At the DFT-HSE06 level, a magnesium–beryllium defect pair (MgAl–BeAl) in aluminum nitride (charge -1, spin 1/2, about Cs symmetry, nucleus: Al with 4 N at 1.87 to 1.92 Å, 2.79 Å from the atom with the most spin) (remark: the sign means little, as η is near 1) shows an aluminum-27 nuclear quadrupole coupling eQV_zz/h of 3.78 MHz and a quadrupolar asymmetry parameter ηQ of 0.95.

According to DFT-HSE06, a magnesium–chlorine defect pair (MgAl–ClO) in alpha-alumina (charge +1, spin 1/2, about C1 symmetry, nucleus: Al with 6 O at 1.86 to 1.96 Å, 1.96 Å from the atom with the most spin) (remark: this charge is never the stable one) has an aluminum-27 nuclear quadrupole coupling eQV_zz/h of 3.96 MHz, a quadrupolar asymmetry parameter ηQ of 0.84, a net spin within the atom's Voronoi cell of -0.005 electrons, a site-projected net spin of s character (PAW sphere) of -0.002 electrons, a net p-electron spin within the atom's projector augmented-wave sphere of -0.003 electrons and a d contribution to the site's PAW-sphere spin magnetisation of -0.001 electrons.